{"compound": "CuZn", "space_group": "Pm-3m", "system": "in tension along [111], other stresses relaxed", "method": "r²SCAN", "d(Cu–Zn) of the most stretched bond at tensile strain ε = 0% [Å]": 2.528, "d(Cu–Zn) of the most stretched bond at tensile strain ε = 1% [Å]": 2.553, "d(Cu–Zn) of the most stretched bond at tensile strain ε = 2.5% [Å]": 2.591}
{"compound": "C vacancy with added H near the interface of nitrided SiO2 on the polar faces of 4H-SiC", "system": "3.8 Å into the 4H-SiC from interface 1, the Si face, (0001), of 4H-SiC against nitrided SiO2", "method": "r²SCAN", "remark": "one site in one model; the same calculation in HSE06 missed its lab check", "thermodynamic transition level ε(+3/+1) relative to the 4H-SiC valence band maximum [eV]": 0.31, "thermodynamic transition level ε(+1/0) relative to the 4H-SiC valence band maximum [eV]": 1.50}
{"compound": "elemental silicon (Si)", "system": "Sb-Si pair (Sb_Si–Si_i), net spin 0 μB at charge +1 and 1 μB at charge 0, in a metastable form at charge +1 and 0", "method": "HISS", "remark": "such values missed their lab check", "free-to-bound emission linewidth at 0 K (electron capture in charge state +1) [eV]": 0.09, "photoluminescence linewidth at 0 K for recombination of a valence-band hole with the defect in charge state 0 [eV]": 0.10}
{"compound": "gallium mononitride (GaN)", "system": "O-H pair (O_N–H_i), net spin 0 μB at charge +2 and 1 μB at charge +1, in a metastable form at charge +2", "method": "HSE", "remark": "one charge is never the lowest (negative U); the pair isn't bound at some charges; from an extrapolated curve; such barriers missed their lab check, and real ones can be far lower", "classical e⁻ capture barrier (CCD curve crossing, q_initial = +2) [eV]": 0.10, "Marcus barrier for electron capture in charge state +2 [eV]": 0.12, "Marcus activation energy for hole capture by the defect in charge state +1 [eV]": 0.93}
{"compound": "monoclinic hafnium(IV) oxide", "system": "W interstitial defect (W_i), net spin 0 μB at charge 0 and 1 μB at charge -1", "method": "r²SCAN", "remark": "the spin is unsure; this method missed its lab check", "acceptor ionization energy (0/−) [eV]": 4.19, "charge-state transition level (0/−) under the CBM [eV]": 0.39}
{"compound": "wurtzite ZnO", "space_group": "P63mc", "system": "N on O's site next to a vacancy of O, charge +1, Cs symmetry, local vibrational mode: the 3rd highest of 3 found about its light atoms, mostly of atoms other than the defect's N, in a phonon gap", "method": "PBEsol at r2SCAN's lattice", "remark": "its lab check passed, but had no case like this", "harmonic wavenumber ν̃ [cm^-1]": 272}
{"compound": "Al-doped Σ7 (0001) twist grain boundary of hcp Ru", "system": "substituting for Ru, 0.75 solute atoms per nm²", "method": "r²SCAN", "closest Al-Ru approach [Å]": 2.57, "q_Bader(Al solute) [e]": 1.95, "Δδn (normal expansion, relative to clean GB) [Å]": 0.00}
{"compound": "RhCl(PF3)2 adsorbed on Rh(111) already carrying 23.5 B adatoms per square nanometre", "system": "1.57 nm² cell", "method": "rev-vdW-DF2", "remark": "this method missed its lab check on clean surfaces; the surface itself rearranges; a bond is so stretched that an adsorbate may be little more than its pieces; the layer rearranges into a higher form than its reference, and a lower one may exist; it may split as it lands; the layer has a lower arrangement that the search missed; the search may have missed a lower arrangement of the layer", "adsorption energy (negative values indicate binding) [eV]": -4.15}
{"compound": "hydroxylated α-Al2O3(0001) with 5.1 terminal OH and 5.1 bridging OH per nm²", "system": "reaction O-H* + SiH3(NiPr2) → O-SiH3* + HNiPr2 (first ligand exchange), 1.37 nm² cell", "method": "r2SCAN+rVV10", "ZPE correction to the activation barrier, relative to the adsorbed state [eV]": -0.11, "change in the transition-state energy on including ZPE, versus separated reactants [eV]": -0.06, "ZPE(adsorbed state before reaction) − ZPE(separated reactants) [eV]": 0.04, "ΔE_ZPE of the overall reaction, from separated reactants to separated products [eV]": 0.04}
{"compound": "reaction Al(N(CH3)2)3* → Al(N(CH3)2)2* + N(CH3)2* on Al/Ni-terminated NiAl(110) precovered with 2.4 acac per nm²", "system": "1.64 nm² cell, acac: acetylacetonate", "method": "harmonic transition-state theory on RPBE//rev-vdW-DF2", "remark": "may be too fast, as any rise to the separated fragments isn't counted; the reactant is unbound in this method, so this means little", "log10 of the forward rate constant in s⁻¹ at 200 °C": 5.1, "log10 of the forward rate constant in s⁻¹ at 300 °C": 6.5, "log10 of the forward rate constant in s⁻¹ at 400 °C": 7.4}
{"compound": "germanium (space group Fd-3m) with a substitutional vanadium concentration of 1.4×10²¹ atoms/cm³ (3.12 at.%)", "system": "periodic array of neutral dopants, at the undoped r2SCAN lattice, no spin-orbit coupling, conduction band edge taken at L", "method": "r²SCAN", "remark": "the same calculation in HSE06 missed its lab check", "rigid-band blue shift of the absorption edge of the undoped host at the same hole density [eV]": 0.923, "optical mass m_opt of the pristine host in the rigid-band approximation (RBA) at equivalent hole doping [m0]": 0.316, "unscreened plasma energy of the undoped host in the rigid-band approximation at the same hole concentration [eV]": 2.44}
{"compound": "Ti2AlN", "space_group": "P63/mmc", "system": "B migration by the interstitial mechanism, at the highest saddle for diffusion within the (001) plane, B next to 3 Al and 2 Ti", "method": "r²SCAN", "d_min(B-Al) [Å]": 2.05, "d_min(B-Ti) [Å]": 2.19, "distance from B to the nearest ideal Al lattice site [Å]": 1.54, "B hop length [Å]": 1.70}
{"compound": "In-Ga-O in the amorphous phase (In:Ga at. ratio 3:1)", "system": "O atom (neighbours In at 2.10 Å (which has 5 O), In at 2.15 Å (6 O), In at 2.17 Å (6 O)), defect-free, quenched sample 7, 1 eV broadening, energy scale calibrated to ZnO's measured peak", "method": "r2SCAN with a full core hole", "remark": "not checked against measurements; a learned potential made the glass", "σ_peak (O K-edge absorption, 1st of 4 peaks) [Mb]": 1.12, "O K-edge XANES peak height (absolute cross section, 2nd of 4 peaks) [Mb]": 0.66, "O K-edge XANES peak cross-section (peak 3 of 4) [Mb]": 0.65, "O K-edge absorption cross section at the 4th of 4 peaks [Mb]": 0.36}
{"compound": "cubic boron monoarsenide", "space_group": "F-43m", "system": "substitutional Fe impurity at the B site (Fe_B), net spin 5 μB at charge 0 and 4 μB at charge -1", "method": "HISS", "remark": "the spin is unsure; such values missed their lab check", "ΔE_rel at q = 0, initial geometry q = -1 [eV]": 0.04, "Huang–Rhys factor S for relaxation in charge state 0 from the geometry of charge state -1": 0.92, "ħω_eff, charge state q = 0, along the 0/-1 configuration coordinate [meV]": 40, "ΔE_rel at q = -1, initial geometry q = 0 [eV]": 0.04, "Huang–Rhys factor S for relaxation in charge state -1 from the geometry of charge state 0": 0.91, "ħω_eff, charge state q = -1, along the 0/-1 configuration coordinate [meV]": 39}
{"compound": "a-InGaZnO (In:Ga:Zn = 3:1:1)", "system": "In atom (bonded to 6 O; 3.07 Å from the defect) at an O vacancy with one H 2.2 Å away (charge -1; as H on metal; the missing O was bonded to 2 In and 1 Zn; the metals nearest to the vacant site are In at 1.6 Å, Zn at 1.7 Å, In at 2.4 Å, Ga at 3.3 Å and In at 3.5 Å)", "method": "r²SCAN", "remark": "such values missed their lab check, which had only other elements; a learned potential made the glass; it may ionize in a larger cell; metals trap two of the electrons, and in HSE06 such forms are almost never as stable as charge +1", "nuclear quadrupole interaction constant C_Q(¹¹⁵In) [MHz]": 199, "EFG tensor asymmetry": 0.27}
{"compound": "amorphous GeSe2", "system": "reaction Ge-Se + HF → Ge-F + H-Se of one molecule with one Ge-Se bond, at one 2.41 Å bond picked as typical, with the attacked Ge bonded to 4 Se, and the leaving Se to 2 Ge at an angle of 103° to the bond", "method": "rev-vdW-DF2 on r2SCAN+rVV10 geometries", "remark": "barely checked against measurements; a learned potential made the glass; probably about 0.2 eV too low, to judge by coupled cluster on molecules; includes a lasting rearrangement of the glass; a higher saddle may lie on the way", "relative TS energy ΔETS (w.r.t. the gas-phase reactant and guest-free glass) [eV]": 0.95}
{"compound": "diamond (carbon)", "system": "W on a lattice site (W_C), net spin 1 μB at charge -1 and 0 μB at charge -2, in a metastable form at charge -1", "method": "DD-r2SCAN", "charge-state transition level (−/2−) referenced to the VBM [eV]": 3.40, "charge-state transition level (−/2−) under the CBM [eV]": 2.18}
{"compound": "lone Pt adatom on stepped Pd(111) at the B step (triangular microfacet)", "method": "transition-state theory on PBEsol", "remark": "the same calculation in r2SCAN+rVV10 missed its lab check on barriers; the adatom is metastable, as it's lower once it enters or rearranges the surface; the program warned about an electronic state; the prefactor is assumed, and may be tenfold off", "per-path rate constant for interlayer exchange down the step at 25 °C [s⁻¹]": 3.5e+08, "per-path rate constant for interlayer exchange down the step at 100 °C [s⁻¹]": 1.9e+09, "per-path rate constant for interlayer exchange down the step at 250 °C [s⁻¹]": 1.4e+10, "per-path rate constant for interlayer exchange down the step at 400 °C [s⁻¹]": 4e+10}
{"compound": "amorphous hydrogenated silicon carbide (a-SiC:H) containing 42 at.% hydrogen (Si40C44H60 model)", "system": "reaction Si-Si + HBr → Si-Br + H-Si of one molecule with one Si-Si bond, at one 2.31 Å bond picked as typical, with the attacked Si bonded to 1 H, 2 C and 1 Si, and the leaving Si to 2 C and 2 Si at angles of 103°, 113° and 114° to the bond", "method": "PBE0-D3(BJ) on r2SCAN+rVV10 geometries", "remark": "barely checked against measurements; the glass is a bond-switching model; other bonds change too; probably about 0.2 eV too low, to judge by coupled cluster on molecules; the highest of 2 saddles", "relative TS energy ΔETS (w.r.t. the gas-phase reactant and guest-free glass) [eV]": 1.66, "transition-state energy above the molecule's lowest state beside the bond [eV]": 1.45}
{"compound": "gas-phase dissociative electron attachment e⁻ + MgCp(vinyl) → MgCp⁻ + C2H3", "method": "CCSD(T)//ωB97X-D3(BJ)", "remark": "not checked against measurements", "thermochemical threshold at 0 K [eV]": 2.17}
{"compound": "the aqueous equilibrium [MoO2(C3H2O4)(OH)(H2O)]⁻ + C3H4O4 ⇌ [MoO2(C3H2O4)(C3H3O4)(H2O)]⁻ + H2O", "system": "ligand, in any protonation state: malonate", "method": "PBE0-D3(BJ)/SMD//B3LYP-D4 with no outer waters", "remark": "not checked against measurements, and ωB97M-V/SMD's mean absolute error on binding constants is 9.3 log units", "log K value for the reaction at 25 °C": 0.2}
{"compound": "inward nitrogen diffusion at ZrSi2(021) (Si-terminated)", "system": "axes c < a < b, the most weakly bound atom of an adsorbed layer of 9.8 N atoms/nm² (6 per cell), with the others left on the surface, from its most stable site on the surface to that up to 2.58 Å deep", "method": "rev-vdW-DF2", "remark": "not checked against measurements; the layer reconstructs the surface, and other reconstructions may be lower", "ZPE-uncorrected overall barrier [eV]": 0.45, "barrier zero-point correction ΔZPE [eV]": -0.02, "attempt frequency ν0 (T = 300 °C) [s⁻¹]": 6.3e+12}
{"compound": "α-cristobalite SiO2(101) with 4.9 single silanols per nm²", "system": "band of the Si-O stretch of OH bonded to Si (mixed with the bend of OH bonded to Si; motion of the slab's own bonds; one mode per cell) at the reacting site before the step Hf-O-H* + Hf(NMe2)4 → Hf-O-Hf(NMe2)3* + HNMe2 (earlier: HfCl4 binds at O-H and loses Cl as HCl, then H2O replaces the grafted group's Cl with OH, releasing HCl (three times)), 1.6 nm² cell", "method": "GGA-PBEsol", "remark": "such values missed their lab check in r2SCAN+rVV10", "band position (harmonic approximation) [cm^-1]": 940}
{"compound": "gaseous PtS2", "system": "name: platinum disulfide", "method": "binary-encounter-Bethe (BEB) theory on G0W0 levels//ωB97X-D3(BJ)", "remark": "not checked against measurements; spin-contaminated", "electron-impact TICS at 70 eV [Å²]": 13.8, "electron-impact TICS at 100 eV [Å²]": 13.2, "electron-impact TICS at 200 eV [Å²]": 10.3, "electron-impact TICS at 500 eV [Å²]": 5.94, "electron-impact TICS at 1000 eV [Å²]": 3.58}